Simulation summary

Calculations on ditantalum pentoxide (space group Cmmm) (+3% axial strain along [100] at fixed cross-section) with GGA-PBE (remark: doubtful) yield an electron effective mass of 0.42 m_e.
With GGA-PBEsol, we obtain for lead silicofluoride (space group R3̄) ((101̄0) in-plane biaxial strain of +0.5%) (remark: doubtful) a hole mass (harmonic mean over directions) of 4.393 m_e.
With GGA-PBE, we obtain for CsCdIBr2 (space group P4/mmm) a computed smallest direct gap of 0.589 eV.
Calculations on Mo1 S1 Se1 (space group P6̄m2) (at 3 gigapascals) with PBE+D3(BJ) yield a lattice constant a of 3.180 Å, a lattice constant c of 12.02 Å, a density of 6.528 g/cm³, a mean distance to the nearest neighbour of 2.453 Å, a shortest distance from S to its first shell of neighbours of 2.402 Å and a longest distance from S to its first shell of neighbours of 2.402 Å.
With GGA-PBEsol, we obtain for CuPt (space group P-6m2) a volume of 13.4 Å³/atom.
Calculations on Li1 Mg1 P1 (space group P4/nmm) with GGA-PBEsol yield a formation energy of -0.70 eV/atom.
Calculations on Ba1 Mg1 O7 Te2 (space group Ama2) (under uniaxial strain of -1.5% in the [100] direction) with r²SCAN yield an electron effective mass of 1.01 m_e.
With GGA-PBE, we obtain for Ni1 Ru1 (space group R3̄m) (remark: doubtful: it includes the strain energy of another functional's geometry) a formation energy of 0.18 eV/atom.